Computed values

compound, space group, system, theory, remark, result, measured
clean Si(111)-2×2 with adatoms, -, "band of the symmetric Sn-H stretch of SnH3 bonded to Si (one mode per cell) at the reacting site after the step SnH4(g) → SnH3* + H* (at an adatom and the nearest rest atom (bare Si and bare Si)), 1.5 nm² cell", rev-vdW-DF2, not checked against measurements; the product may have lower forms, per-cell infrared absorption intensity for light polarized normal to the surface 42 km/mol, -
gas-phase reaction Zn(OiPr)2 → ZnH(OiPr) + Me2CO, -, -, r2SCAN-D4//PBE0-D3(BJ), not checked against measurements, Δ‡H at 298 K (one step) 122.4 kJ/mol, -
one Cu adatom on freestanding perfect 1H-WSe₂ monolayer with the in-plane lattice expanded by 6% biaxially, -, -, RPBE on r2SCAN+rVV10 geometries, not checked against measurements, trans-sheet penetration energy barrier measured from the as-landed position 0.92 eV, -
the gas-phase reaction Ge(SiH3)Cl3 → GeCl3 + SiH3, -, -, ωB97M(2)//PBE0-D3(BJ), -, bond dissociation energy at 298 K (as an enthalpy) 301.6 kJ/mol, -
sublimation Zr2(C8H14NO2)2(OiPr)6(s) → Zr2(C8H14NO2)2(OiPr)6(g) (C8H14NO2 has SMILES COCCN=C(C)C=C(C)[O-]), -, "molecular crystal, space group P-1, 1 formula unit per primitive cell", r2SCAN+rVV10//rev-vdW-DF2, the same calculation in rev-vdW-DF2 missed its lab check on differences between like compounds, sublimation energy at 0 K without ZPE 206.4 kJ/mol; estimated sublimation enthalpy ΔH_sub at 298 K (static ΔE_sub − 2RT) 201.4 kJ/mol, -
rutile-phase TiO₂ containing 1 W in place of Ti and 2 N in place of O per 8 formula units, -, "lowest arrangement found, stress-free, space group Cm, the ideal rutile cell's axes a ≤ b, single domain at 0 K and fixed strain", DFT (PBEsol), "the same calculation in r2SCAN+rVV10 missed its lab check; the cell is polar, so this may be a frozen ferroelectric's response; undoped rutile TiO2 comes out much too soft", "large-signal εr (E ∥ c, ±1 MV/cm) 229; polarization change ΔP from 0 to 1 MV/cm along the stiffer of the ±c directions 17.03 μC/cm²; charged energy density at 1 MV/cm along c, in the less polarisable sense 6.57 J/cm³; induced polarization P_ind at E = 1 MV/cm (along c, softer polarity) 23.30 μC/cm²; volumetric energy density stored on charging to 1 MV/cm along c with the softer bias polarity 11.89 J/cm³", -
Mo(110) with half a monolayer of O adsorbed at three-fold hollows in a (2×1) pattern, -, "Cl atom (in Cl3Hf; bonded to Hf) of reacted HfCl4 (split into Cl3Hf (on Mo and O) and Cl (on Mo)), coverage 0.89 per nm²", RPBE ΔSCF on r2SCAN+rVV10 geometries, "its lab check passed, but had no case like this; other products may be lower", "Cl 2p3/2 binding energy (referenced to the Fermi level, calibrated to one measured line) 199.17 eV", -
Al5Mo, R-3c, r2SCAN structure, LAK + Boltzmann transport with a constant mean free path, the same calculation in r2SCAN missed its lab check, ordinary low-field Hall coefficient RH for B ∥ a at 295 K (negative for electrons) -3.98 ×10⁻¹⁰ m³/C; ordinary weak-field Hall coefficient at 295 K with the field along the c axis (negative for electron-like carriers) -3.57 ×10⁻¹⁰ m³/C; direction-averaged ordinary low-field Hall coefficient RH at 295 K (negative for electrons) -3.84 ×10⁻¹⁰ m³/C, -
wurtzite GaN co-doped with Ca (8.33% of cation sites) and Ti (8.33% of cation sites), -, "stress-free, one quasi-random Ga40Ca4Ti4N48 cell", DFT (PBEsol), not checked against measurements, c-axis longitudinal acoustic velocity with piezoelectric stiffening 7.33 km s⁻¹, -
free-standing (101) slab of polar orthorhombic (Pca21) ZrO₂ with 12 cation layers, -, "polar axis c, 1×2 cell, with 1 × (O²⁻ added on the positive face and O²⁻ taken off on the negative face) per 74 Å² cell", r2SCAN on r2SCAN+rVV10 geometries, "not checked against measurements; rough, as the bare film leaves this phase", "reaction energy per pair of charges placed on the surfaces, relative to the clean slab (negative if favourable) -1.148 eV", -
single K atom on freestanding 1H-TaS₂ monolayer with one S vacancy in the top S layer, -, -, r2SCAN+rVV10 on rev-vdW-DF2 geometries, "this method missed its lab check; noisy, as this method makes the sheet falsely magnetic", "transition-state energy relative to the isolated atom, for passage through the sheet 3.58 eV; transition-state energy of through-layer migration, adatom on the pristine layer as reference 7.09 eV", -
first transition state in the aqueous cleavage of the Si-C bond of SiF3-CH3 (a cluster model of a low-k organosilicate) by HF, -, "6 further explicit waters, etchant at 1 mol/L, associative path; at this point: Si-F forms and H transfer", ωB97M-V/SMD//B3LYP-D4, -, WBI of the Si–C bond to the leaving group 0.84; IAO atomic charge at the Si centre 1.99 e; charge of the departing C atom in the intrinsic atomic orbital basis -0.95 e; Wiberg index of the developing Si···F bond 0.10, -
gas-phase reaction SiH(NMe2)3 → SiH2(NMe2)2 + MeN=CH2, -, -, ωB97M(2)//PBE0-D3(BJ), not checked against measurements, Δ‡H at 298 K (one step) 313.4 kJ/mol, -
adlayer of NiCp on Ni(111), -, 0.85 nm² cell, rev-vdW-DF2, not checked against measurements, "mean formation energy per adsorbate at 1.2 per nm², against Ni(s), CH₄(g) and H₂(g) 5.20 eV; mean formation energy per adsorbate at 2.4 per nm², against Ni(s), CH₄(g) and H₂(g) 5.23 eV; mean formation energy per adsorbate at 3.5 per nm², against Ni(s), CH₄(g) and H₂(g) 5.21 eV; mean formation energy per adsorbate at 4.7 per nm², against Ni(s), CH₄(g) and H₂(g) 5.58 eV", -
ceria (CeO2), Fm-3m, As on Ce's site, hybrid DFT (HSE06), this method missed its lab check on levels, photoluminescence linewidth at 300 K for recombination of a valence-band hole with the defect in charge state 0 0.60 eV, -
pentatitanium trisilicide (101̄1) surface, P6₃/mcm, outer planes as cut: Ti2/Si/Ti/TiSi at depths of 0.0/0.6/0.7/1.0 Å, optB88-vdW//rev-vdW-DF2, not checked against measurements, work function φ 3.81 eV, Ti5Si3 (P63/mcm): work function = 3.71 eV
the aqueous cleavage of the Si-O bond of Si(OH)3-OH by HF with HCl, -, "3 further explicit waters, etchant at 1 mol/L, its parts already together, associative path", PBE0-D3(BJ)/SMD//B3LYP-D4, this method missed its lab check; the change with temperature is unreliable, "log₁₀(k_TST/s⁻¹) per bond (80 °C, [preassociated etchant] = 1 M) 2.5", -
parallel bilayer of CdI2-type CaCl2 on InSe in AbbA BcA stacking, -, "sites lettered from the bottom, anions in capitals, strained to a common lattice", optB86b-vdW, not checked against measurements, electrostatic potential difference (vacuum above minus vacuum below) 125.3 mV; rigid-layer shear (C) mode frequency 16.7 1/cm; rigid-layer breathing mode frequency 32.6 1/cm, -
the aqueous oxidation of the Si-Si bond of Si(SiH3)(SnH3)(OH)-SiH3 (a cluster model of SiGeSn) by peracetic acid, -, "3 further explicit waters, etchant at 1 mol/L, multistep oxidation", LC-ωPBE-D3(BJ)/SMD//B3LYP-D4, this method missed its lab check, ΔG‡ at 25 °C (maximum rise in G from the reactants or any prior minimum) 106.6 kJ/mol; log10 of the pseudo-first-order Eyring rate constant per bond in s⁻¹ at 25 °C and 1 mol/L etchant -5.9, -
β-gallium oxide, -, "defect pair of a carbon substitutional on oxygen and a magnesium substitutional on gallium (CO–MgGa), in its lowest form at each charge", DD-r2SCAN, the pair may not be bound; not checked against measurements, "relaxation volume ΔV_rel of the -2 charge state, Fermi energy at the valence band edge 13.1 Å^3; relaxation volume (charge state -2, electron reservoir at the CBM) -1.3 Å^3", -
clean Si(001)-(2×1) with a top layer of Ge, -, "reaction Si (second layer) + Ge (top layer) → Si (top layer) + Ge (second layer) (direct exchange between the top two layers; the two bonded atoms swap places directly, with no adatom or vacancy to help), 2.36 nm² cell", RPBE//r2SCAN+rVV10, not checked against measurements, activation barrier 1.45 eV; reverse barrier 1.06 eV; overall energy barrier (largest rise from any state to a later one) 1.45 eV, -
zincite (zinc oxide), -, "defect pair of a magnesium substitutional on zinc and a zinc vacancy defect (MgZn–VZn), charge 0, spin 1, about C1 symmetry, nucleus: Mg with 4 O at 1.89 to 1.98 Å, part of the defect, 3.33 Å from the atom with the most spin", PBEsol on HSE06 geometries, -, e²qQ/h for ²⁵Mg -5.69 MHz; ∫(ρ↑ − ρ↓) dV over the atom's Voronoi cell 0.000 electrons, -
a-Al₂O₃ with 7.2 F/nm², -, "reaction Al* + 3 F* + 2 CH3OH(g) → Al vacancy + AlF(OCH3)2(g) + 2 HF(g) at a top Al atom (originally bonded to 2 O and 2 F), 1.11 nm² cell", ωB97M-V//r2SCAN+rVV10, "r2SCAN+rVV10 missed its lab check on which materials etch; one patch of a glass that a learned potential made; the surface is metastable, as it has a lower form", overall reaction energy per atom removed 4.12 eV, -
"methylated a-SiO₂ slab modeling SiOCH, bearing 2.8 Si-CH₃ groups and 1.4 OH groups per nm²", -, "reaction O-H* + AlEt3 → O-AlEt2* + C2H6 (AlEt3 = triethylaluminium) at a full inhibitor layer of (dimethylamino)trimethylsilane (bound by SiMe3(NMe2) + H* → SiC3H9* + C2H7N; 0.7 per nm²), 1.45 nm² cell, gas at 10 Pa", transition-state theory on optB88-vdW//r2SCAN+rVV10, not checked against measurements; one patch of a glass that a learned potential made; the slab may have a lower form; with estimated vibrations, "log10(net TOF / s⁻¹) at 150 °C, without competing reactions -7.2; log10(net TOF / s⁻¹) at 250 °C, without competing reactions -6.3; log10(net TOF / s⁻¹) at 350 °C, without competing reactions -5.6", -